DFT results

formula; symmetry; functional; formation energy per atom [eV per atom]
TiTaH4; P3m1; DFT (r2SCAN); -0.29
InTeCl; #59; optB86b-vdW; -0.61
LaNi2RuB2; #65; DFT (r2SCAN); -0.45
CaMo2Al4; I4/mmm; DFT (r2SCAN); -0.29